Simulation summary

| crystal | case | theory | remark | transition level above valence band of Si0.5Ge0.5 (-2/-3) [eV] | transition level below conduction band of Si0.5Ge0.5 (-2/-3) [eV] | transition level above valence band of amorphous SiO2 (-2/-3) [eV] | transition level below conduction band of amorphous SiO2 (-2/-3) [eV] |
|---|---|---|---|---|---|---|---|
| a Si vacancy near the interface of SiO2 on Si0.5Ge0.5(001) strained to Si | 7.9 Å into the Si0.5Ge0.5 from interface 1, at a site bonded to 2 Ge + 2 Si | HSE | one site in one model; one charge is only metastable; the defect moves or rebonds away from this site; this method missed its lab check | 1.03 | -0.30 | 5.00 | 2.47 |